low-density amorphous InGaZnO4 (5.24 g/cm³), H atom (neighbours Ga at 1.67 Å (which has 3 O), Ga at 1.90 Å (2 O); nearest O at 2.66 and 2.75 Å) at an O vacancy holding one H (charge 0; as H on metal; the missing O was bonded to 2 Ga and 1 Zn; nearest metals Ga at 2.1 Å, Ga at 2.5 Å, Zn at 2.7 Å, Ga at 3.4 Å and In at 3.4 Å) by DFT (r2SCAN) (remark: not checked against measurements; a learned potential made the glass; this form is never the stable one in HSE06) -> one-third of the trace of the ¹H hyperfine tensor 50.5 MHz, smallest-magnitude principal value of the ¹H hyperfine tensor 43.0 MHz, principal hyperfine parameter A_ii of ¹H (second largest in magnitude) 44.2 MHz, ¹H hyperfine coupling tensor principal component (largest in magnitude) 64.4 MHz
amorphous In-Ga-Zn oxide (In:Ga:Zn = 4:1:1), H atom (neighbours In at 1.91 Å (which has 4 O), In at 2.05 Å (5 O); nearest O at 2.70 and 2.85 Å) at an O vacancy holding one H (charge 0; as H on metal; the missing O was bonded to 3 In; nearest metals In at 1.9 Å, In at 2.3 Å, In at 2.8 Å, In at 3.1 Å and Ga at 3.1 Å) by DFT (r2SCAN) (remark: not checked against measurements; a learned potential made the glass; the structure isn't a minimum in HSE06; this form is never the stable one in HSE06) -> one-third of the trace of the ¹H hyperfine tensor 18.4 MHz, smallest-magnitude principal value of the ¹H hyperfine tensor 16.7 MHz, principal hyperfine parameter A_ii of ¹H (second largest in magnitude) 17.0 MHz, ¹H hyperfine coupling tensor principal component (largest in magnitude) 21.4 MHz
a-In-Ga-O (cation ratio In:Ga = 1:5), H atom (nearest O at 0.982 and 2.42 Å; its O has Ga at 1.92 Å (which has 3 O), In at 2.13 Å (6 O)) at an O vacancy with one H 3.1 Å away (charge 0; as a hydroxyl; the missing O was bonded to 1 In and 2 Ga; the metals nearest to the vacant site are Ga at 1.5 Å, Ga at 1.5 Å, Ga at 3.0 Å, In at 3.0 Å and In at 3.4 Å) by DFT (r2SCAN) (remark: not checked against measurements; a learned potential made the glass; this form is never the stable one in HSE06) -> one-third of the trace of the ¹H hyperfine tensor -24 MHz, smallest-magnitude principal value of the ¹H hyperfine tensor 19.8 MHz, principal hyperfine parameter A_ii of ¹H (second largest in magnitude) -42.6 MHz, ¹H hyperfine coupling tensor principal component (largest in magnitude) -49.3 MHz
a-In-Ga-O (cation ratio In:Ga = 1:2), H that isn't a hydroxyl's at an O vacancy holding one H (charge 0; with one electron trapped on metals) by HSE06 on r2SCAN geometries (remark: not checked against measurements; a learned potential made the glass; such forms are almost never the stable ones; some sites may ionize in a larger cell; some sites have a separate and much higher structure than the next lower charge's) -> Fermi contact term for ¹H, mean over the 8 sites bonded to 1 In and 1 Ga 46 MHz
amorphous In-Ga-Zn oxide (In:Ga:Zn = 2:3:1), H atom (neighbours In at 1.97 Å (which has 3 O), In at 2.07 Å (5 O); nearest O at 2.40 and 2.69 Å) at an O vacancy with one H 2.3 Å away (charge 0; as H on metal; the missing O was bonded to 2 In and 1 Ga; the metals nearest to the vacant site are Ga at 1.7 Å, In at 1.8 Å, In at 2.5 Å, Ga at 2.9 Å and Zn at 3.1 Å) by HSE06 on r2SCAN geometries (remark: not checked against measurements; a learned potential made the glass; this form is never the stable one in HSE06) -> one-third of the trace of the ¹H hyperfine tensor 343 MHz, smallest-magnitude principal value of the ¹H hyperfine tensor 338 MHz, principal hyperfine parameter A_ii of ¹H (second largest in magnitude) 340 MHz, ¹H hyperfine coupling tensor principal component (largest in magnitude) 351 MHz
a-In-Zn-O (cation ratio In:Zn = 1:1), H atom (neighbours Zn at 1.64 Å (which has 3 O), In at 1.91 Å (4 O); nearest O at 2.90 and 2.96 Å) at an O vacancy holding one H (charge 0; as H on metal; the missing O was bonded to 1 In and 2 Zn; nearest metals Zn at 1.6 Å, In at 2.1 Å, Zn at 2.3 Å, In at 2.9 Å and Zn at 3.4 Å) by LAK on r2SCAN geometries (remark: not checked against measurements; a learned potential made the glass; this form is never the stable one in HSE06) -> one-third of the trace of the ¹H hyperfine tensor 44 MHz, smallest-magnitude principal value of the ¹H hyperfine tensor 40.3 MHz, principal hyperfine parameter A_ii of ¹H (second largest in magnitude) 40.7 MHz, ¹H hyperfine coupling tensor principal component (largest in magnitude) 51.0 MHz
amorphous In-Zn oxide (In:Zn = 2:1), H atom (neighbours Zn at 1.72 Å (which has 3 O), In at 1.87 Å (3 O); nearest O at 2.65 and 2.77 Å) at an O vacancy with one H 3.3 Å away (charge 0; as H on metal; the missing O was bonded to 1 In and 2 Zn; the metals nearest to the vacant site are In at 2.0 Å, In at 2.0 Å, In at 2.6 Å, In at 2.7 Å and In at 3.8 Å) by DFT (r2SCAN) (remark: not checked against measurements; a learned potential made the glass; it may ionize in a larger cell; this form is never the stable one in HSE06) -> one-third of the trace of the ¹H hyperfine tensor 121 MHz, smallest-magnitude principal value of the ¹H hyperfine tensor 119 MHz, principal hyperfine parameter A_ii of ¹H (second largest in magnitude) 120 MHz, ¹H hyperfine coupling tensor principal component (largest in magnitude) 124 MHz
a-Ga-Zn-O (cation ratio Ga:Zn = 1:5), H that isn't a hydroxyl's at an O vacancy holding one H (charge 0; with one electron trapped on metals) by LAK on r2SCAN geometries (remark: not checked against measurements; a learned potential made the glass; such forms are almost never the stable ones; most sites may ionize in a larger cell; some sites aren't minima in HSE06) -> mean ¹H A_iso over 25 sites 66 MHz, minimum isotropic ¹H hyperfine coupling constant over 25 sites 3.0 MHz, max. a_iso(¹H) over 25 sites 206 MHz, 1σ dispersion in the isotropic part of the ¹H hyperfine tensor over 25 sites 65 MHz, Fermi contact term for ¹H, mean over the 4 sites bonded to 1 Ga and 1 Zn 93 MHz, A_iso, ¹H (mean, 15 sites bonded to 2 Zn) 67 MHz